Calculated properties

Q: What does r²SCAN + harmonic transition-state theory give for oxygen atom at a regular site near the amorphous HfO2/amorphous InGaZn4O7 interface (5.4 Å into the amorphous HfO2 from interface 1, total charge +1, reaction: O-H → H on another O, sought towards the channel's middle) (remark: one path at one site in one model; only H's modes are counted, with one too many at the saddle; no tunnelling; not checked against measurements)?
A: The kinetic isotope effect on the reverse rate, hydrogen over deuterium (at 125 °C) is 2.5 and the kinetic isotope effect on the reverse rate, hydrogen over deuterium (at 400 °C) is 1.7.

Task: estimate the r²SCAN + harmonic transition-state theory result for a regular Al-O bond near the interface of a-Al2O3 deposited on bixbyite In2O3(001) (2.0 Å into the amorphous Al2O3 from interface 2, total charge 0, reaction: Al-O + H2 → Al-H + H-O) (remark: one path at one site in one model; may include a change elsewhere in the stack; an end point may not be fully relaxed; only H's modes are counted, with one too many at the saddle; no tunnelling; not checked against measurements).
Answer: kinetic isotope effect on the reverse rate, hydrogen over deuterium (at 125 °C) 2.4 and kinetic isotope effect on the reverse rate, hydrogen over deuterium (at 400 °C) 1.6

Task: estimate the r²SCAN + harmonic transition-state theory result for a near-interface Si dangling bond with three O neighbours in SiO2 on the polar 4H-SiC surfaces (4.6 Å into the amorphous SiO2 from interface 1, the Si face, (0001), of 4H-SiC against SiO2, total charge 0, reaction: Si-Cl + H2O → Si-OH + HCl) (remark: one path at one site in one model; an end point may not be fully relaxed; a higher saddle may be missing; the path dips below its end; the products have a lower arrangement; only H's modes are counted, with one too many at the saddle; no tunnelling; not checked against measurements).
Answer: kinetic isotope effect on the reverse rate, hydrogen over deuterium (at 125 °C) 0.5 and kinetic isotope effect on the reverse rate, hydrogen over deuterium (at 400 °C) 0.7

Task: estimate the r²SCAN + harmonic transition-state theory result for an O vacancy near the interface of amorphous SiO2 on amorphous InGaZnO4 (model 2) (6.4 Å into the amorphous InGaZnO4 from interface 2, total charge 0, reaction: the O vacancy + H2 → 2 H on its cations) (remark: one path at one site in one model; only H's modes are counted; no tunnelling; not checked against measurements).
Answer: kinetic isotope effect on the reverse rate, hydrogen over deuterium (at 125 °C) 2.6 and kinetic isotope effect on the reverse rate, hydrogen over deuterium (at 400 °C) 1.8

Task: estimate the r²SCAN + harmonic transition-state theory result for the •Si≡Si_2O defect in the near-interface region of HfO2/SiO2 on (001)-oriented Si (structural model 2) (0.5 Å into the Si from interface 1, the upper (001) face of Si against SiO2, total charge +1, reaction: Si-H + H on an anion → bare Si + H2) (remark: one path at one site in one model; only H's modes are counted; no tunnelling; the same calculation in HSE06 missed its lab check).
Answer: kinetic isotope effect on the reverse rate, hydrogen over deuterium (at 125 °C) 1.9 and kinetic isotope effect on the reverse rate, hydrogen over deuterium (at 400 °C) 2.0

Q: What does r²SCAN + harmonic transition-state theory give for a Si dangling bond (backed by two Si and one Ge, a model of the Pb1 centre) near the interface of SiO2 on Si0.75Ge0.25(001) pseudomorphic to Si (1.0 Å into the Si0.75Ge0.25 from interface 1, total charge 0, reaction: Si• + HF → Si-F + H) (remark: one path at one site in one model; a route with other bond changes is lower; an end point may not be fully relaxed; more than one step, with one saddle converged; only H's modes are counted; no tunnelling; not checked against measurements)?
A: The kinetic isotope effect on the reverse rate, hydrogen over deuterium (at 125 °C) is 1.3 and the kinetic isotope effect on the reverse rate, hydrogen over deuterium (at 400 °C) is 1.4.

Task: estimate the r²SCAN + harmonic transition-state theory result for a Si dangling bond (backed by three Si, a centre of the Pb family) near the interface of Si4O5N2 on (001) silicon (0.9 Å into the Si from interface 1, total charge +1, reaction: among the atoms of Si-H + H in a bond of the channel, a step that breaks Si-H and Si-H and forms Si-Si and H-H) (remark: one path at one site in one model; a more direct path may be much lower; the end is hardly a minimum; the end differs between HSE06 and r2SCAN; a lower spin state wasn't relaxed; only H's modes are counted; no tunnelling; the same calculation in HSE06 missed its lab check).
Answer: kinetic isotope effect on the reverse rate, hydrogen over deuterium (at 125 °C) 1.5 and kinetic isotope effect on the reverse rate, hydrogen over deuterium (at 400 °C) 1.5

Q: What does r²SCAN + harmonic transition-state theory give for a threefold-coordinated Si atom (O_3≡Si•) near the interface of SiO2 on Si(001) (model 4) (3.3 Å into the amorphous SiO2 from interface 1, total charge 0, reaction: Si• + H2 → Si-H + H) (remark: one path at one site in one model; the products have a lower arrangement; only H's modes are counted; no tunnelling; the same calculation in HSE06 missed its lab check)?
A: The kinetic isotope effect on the reverse rate, hydrogen over deuterium (at 125 °C) is 2.0 and the kinetic isotope effect on the reverse rate, hydrogen over deuterium (at 400 °C) is 1.7.